Simulation summary

We ran r2SCAN-D4/SMD//B3LYP-D4 on the reaction in water in which peracetic acid oxidizes the Si–Si bond of SiH(SiH3)(OH)–SiH3 (a molecular model of silicon) (multistep oxidation in 1 M etchant with 3 extra explicit solvent waters) (remark: this method missed its lab check; the change with temperature is unreliable) and found that its log10 of the pseudo-first-order Eyring rate constant per bond in s⁻¹ at 80 °C and 1 mol/L etchant is 2.3.
We ran LC-ωPBE-D3(BJ)/SMD//B3LYP-D4 on F⁻-mediated Ge–Ge scission of GeH(SiH3)2-GeH3 (a cluster representing SiGe) in aqueous medium (3 extra explicit H2O, [etchant] = 1 M, direct route, no adduct) (remark: this method missed its lab check; the change with temperature is unreliable; ωB97M-V's barriers for Ge and SiGe are far above those from measured etch rates) and found that its log10 of the pseudo-first-order Eyring rate constant per bond in s⁻¹ at 80 °C and 1 mol/L etchant is -15.0.
When the aqueous cleavage of the Ga-As bond of Ga(OH)2(H2O)-AsH2 (a cluster model of GaAs) by OH⁻ (6 further explicit waters, etchant at 1 mol/L, hydrolysis) is calculated with ωB97M-V/C-PCM//B3LYP-D4 (remark: this method missed its lab check; the change with temperature is unreliable; rough, as its top isn't a saddle; the metal has fewer neighbors than in many solids, so may react far more easily than its film; the metal may hold too few waters; ωB97M-V's barriers on metals are below measured ones), the log10 of the pseudo-first-order Eyring rate constant per bond in s⁻¹ at 80 °C and 1 mol/L etchant is 1.4.
When the aqueous cleavage of the Si-C bond of Si(OH)3-CH(SiH3)2 (a cluster model of SiC or SiCO) by HF (3 further explicit waters, etchant at 1 mol/L, associative path) is calculated with ωB97M-V/C-PCM//B3LYP-D4 (remark: this method missed its lab check; the change with temperature is unreliable), the log10 of the pseudo-first-order Eyring rate constant per bond in s⁻¹ at 80 °C and 1 mol/L etchant is -10.2.